DFT results

At the HISS level, the B–vacancy complex (B_Ga–V_As) in zinc-blende gallium arsenide (net magnetization 1 μB (q = 0), 0 μB (q = -1), metastable geometry for q = 0) (remark: the same atoms are lower as another defect; the pair isn't bound at some charges; this method missed its lab check) shows a (0/-) CTL above the VBM of 1.16 eV and a (0/-) CTL below the CBM of 0.55 eV.

According to r2SCAN+rVV10//rev-vdW-DF2, the reaction HCHO* → HCO* + H* on Ir(111) precovered with 2.9 PF3 per nm² (1.03 nm² cell) (remark: the same calculation in rev-vdW-DF2 missed its lab check on clean surfaces' barriers; the saddle is mainly another motion than the bond's breaking) has an energy barrier for the surface reaction from the adsorbed initial state of 0.14 eV and an activation barrier for the back reaction starting from separately adsorbed products of 0.82 eV.